[harmonic transition-state theory on r²SCAN+rVV10//rev-vdW-DF2] reaction TiF4* + Si* → TiF3* + SiF* on Si-terminated C54-TiSi2(111) (remark: the same calculation in rev-vdW-DF2 missed its lab check on barriers; the surface itself rearranges; the saddle is only one stage's, and another may be higher; DFT didn't follow the whole path): log10 of the forward rate constant in s⁻¹ (200 °C, per site at unit coverages) = 7.4, log10 of the forward rate constant in s⁻¹ (300 °C, per site at unit coverages) = 8.2, log10 of the forward rate constant in s⁻¹ (400 °C, per site at unit coverages) = 8.8
[rev-vdW-DF2] N(CH₃)₂ on the Sc/Si-terminated ScSi(010) surface (c < a < b setting): shortest bond from adsorbate N to surface Sc = 2.33 Å, longest C-H bond length within the adsorbate = 1.11 Å, C-N bond length within the adsorbate = 1.47 Å
[r2SCAN] ZnS [F-43m], intrinsic stacking fault (ISF) on (111), hole concentration 2×10²⁰ cm⁻³ (remark: not checked against measurements): fault energy = 12.5 mJ/m²
[HSE06] Lu₃Cu₃Ga₈ [Immm], r²SCAN geometry, a < b < c setting: ballistic conductance per area (across the (111) plane) = 0.292 ×10¹⁵ S/m²
[r2SCAN] amorphous oxide with a metal composition of In:Ga:Zn = 1:3:2, Ga atom (bonded to 4 O; 3.63 Å from the defect) at an O vacancy holding two H (charge 0; as two H on metals; the missing O was bonded to 1 Ga and 3 Zn; nearest metals Ga at 1.8 Å, Zn at 2.0 Å, Zn at 2.2 Å, Zn at 2.2 Å and Ga at 3.0 Å) (remark: not checked against measurements; a learned potential made the glass; with the core hole its sign may differ): initial-state Ga 1s binding-energy shift (relative to its element's mean in the defect-free film) = -0.05 eV, initial-state Ga 1s binding-energy shift (relative to the same atom without the defect) = 0.07 eV
[ωB97M-V//ωB97X-D3(BJ)] gaseous C3H3N2 (SMILES C1=C[N]N=C1) (remark: not checked against measurements): adiabatic ionization energy = 9.49 eV
[HSE06 at r²SCAN's lattice] zinc-blende InP [F-43m], C on P's site next to S on P's site, charge 0, Cs symmetry, local vibrational mode: the 2nd highest of 3: harmonic wavenumber (64-site cell, one k-point) = 537 cm-1
[r²SCAN on r²SCAN+rVV10 geometries] bare, distorted (100) surface of cubic TaN, S atom (bonded to H and C, and to Ta of the surface) of intact adsorbed EtSH, surface concentration Γ = 0.65 nm⁻² (remark: the thin slab distorts; the surface is metastable, as it has a lower form): Bader charge of S (ground state) = -0.07 e, Bader charge of S (with the core hole, counting its charge) = -0.23 e, adsorbate's gain of Bader electrons with the core hole (which overstates the charge transfer) = 0.86
[LAK on r²SCAN geometries] am-Ga₂O₃, O atom (bonded to 3 Ga; 3.55 Å from the defect) at an O vacancy (charge 0; the missing O was bonded to 3 Ga; nearest metals Ga at 1.6 Å, Ga at 1.6 Å, Ga at 1.9 Å, Ga at 3.4 Å and Ga at 3.5 Å) (remark: such values missed their lab check; a learned potential made the glass): quadrupole coupling C_Q of ¹⁷O = 5.07 MHz
[r2SCAN] P42/nmc-phase ZrO₂ whose cation sites are 12.5% Ga and whose O sites are 3.12% vacant, the vacancies compensating the dopant, unstressed, disorder represented by a single Zr₂₈Ga₄O₆₂ quasirandom cell (remark: the same calculation in r2SCAN+rVV10 missed its lab check; the polar phase is strongly distorted; the tetragonal cell is distorted, and is tetragonal only on average): energy relative to the polar Pca21 phase = -32.6 meV per formula unit
[r²SCAN with spin–orbit coupling] NbPt₃ [P2₁/m], r²SCAN geometry, a < b < c setting: product ρλ of resistivity and mean free path (constant mean free path, from the conductivity's mean over directions) = 27.2 ×10⁻¹⁶ Ω m²
[rev-vdW-DF2] the reaction Mo(CH2CCH2)* → Mo* + CH2CCH2* on Mo(111) (remark: this method puts whole depositions too far uphill): reaction energy (each species adsorbed separately) = 0.24 eV